DFT results

At the HSE06 level, an As interstitial (As_i) in rhombohedral aluminum fluoride (remark: this charge state isn't settled) shows a distance between As and its nearest neighbor F in the +3 charge state of 1.98 angstrom, a distance between As and its nearest neighbor F in the +2 charge state of 2.07 angstrom, a distance between As and its nearest neighbor F in the +1 charge state of 2.11 angstrom and a distance between As and its nearest neighbor F in the -1 charge state of 1.88 angstrom.